Compound  Symmetry  Functional  CIELAB lightness L*  CIELAB red-green coordinate a*  CIELAB b*  CIELAB chroma
TiFeNiZn  F-43m  r2SCAN  78  2  -4  4
tetragonal Ag3MgSc2  P4/mmm  r2SCAN  77  -2  6  6
tetragonal Ag2Au2Sb  P4/mbm  r2SCAN  89  -3  6  7
rhombohedral Au3SeTe4Y8  R-3m  r2SCAN+rVV10  60  -5  0.00  5
tetragonal Ga3Mg4Pd  P4/mmm  r2SCAN  91  0.00  10  10
tetragonal CaNi2Sn2  I4/mmm  r2SCAN  69  0.00  -2  2
Sc5Pt6In  Immm  r2SCAN  76  4  26  26
monoclinic Al2Au2Ba  C2/c  r2SCAN  77  0.00  4  4